DFT results

Q: What does r2SCAN shifted to the HSE06 gap give for GdYCu₂O₂S₂ in P4mm, no. 99?
A: The theoretical E_onset − E_g is 0.05 eV, the direct absorption edge (α = 10 μm⁻¹) is 3.42 eV, the linear absorption coefficient (direct transitions, 589 nm) is 0.00 per μm and the ideal PCE at 0.5 μm absorber thickness (direct transitions only) is 6.9 %.

Q: What does r2SCAN+rVV10 shifted to the HSE06 gap give for C₁₂H₁₁BrN₂O₂S in P1̄, no. 2?
A: The theoretical E_onset − E_g is 0.00 eV, the direct absorption edge (α = 10 μm⁻¹) is 2.80 eV, the linear absorption coefficient (direct transitions, 589 nm) is 0.00 per μm and the ideal PCE at 0.5 μm absorber thickness (direct transitions only) is 7.4 %.

Q: What does r2SCAN+rVV10 shifted to the HSE06 gap give for RuBi₄Cl₂ in I4/m, no. 87?
A: The theoretical E_onset − E_g is 0.31 eV, the direct absorption edge (α = 10 μm⁻¹) is 1.80 eV, the linear absorption coefficient (direct transitions, 589 nm) is 20 per μm and the ideal PCE at 0.5 μm absorber thickness (direct transitions only) is 24.9 %.

Q: What does r2SCAN shifted to the HSE06 gap give for Ag2Sb2S5 in P-1?
A: The theoretical E_onset − E_g is 0.75 eV, the direct absorption edge (α = 10 μm⁻¹) is 2.00 eV and the ideal PCE at 0.5 μm absorber thickness (direct transitions only) is 13.8 %.

Q: What does r2SCAN+rVV10 shifted to the HSE06 gap give for ordered InBr₀.₆Cl₀.₄ in C2/m, no. 12?
A: The theoretical E_onset − E_g is 0.03 eV, the direct absorption edge (α = 10 μm⁻¹) is 2.86 eV, the linear absorption coefficient (direct transitions, 589 nm) is 5.9 per μm and the ideal PCE at 0.5 μm absorber thickness (direct transitions only) is 31.0 %.

Task: estimate the r2SCAN+rVV10 shifted to the HSE06 gap result for Ba₄Fe₂S₄I₅ in I4/m, no. 87.
Answer: theoretical E_onset − E_g 0.29 eV, direct absorption edge (α = 10 μm⁻¹) 3.14 eV, linear absorption coefficient (direct transitions, 589 nm) 0.00 per μm and ideal PCE at 0.5 μm absorber thickness (direct transitions only) 8.1 %

Q: What does r2SCAN shifted to the HSE06 gap give for CsKAgF6 in C2?
A: The theoretical E_onset − E_g is 0.01 eV, the direct absorption edge (α = 10 μm⁻¹) is 3.97 eV, the linear absorption coefficient (direct transitions, 589 nm) is 0.00 per μm and the ideal PCE at 0.5 μm absorber thickness (direct transitions only) is 4.5 %.

Q: What does r2SCAN shifted to the HSE06 gap give for Gd4TiO4Se4 in C2/m?
A: The theoretical E_onset − E_g is 0.11 eV, the direct absorption edge (α = 10 μm⁻¹) is 1.69 eV and the ideal PCE at 0.5 μm absorber thickness (direct transitions only) is 29.9 %.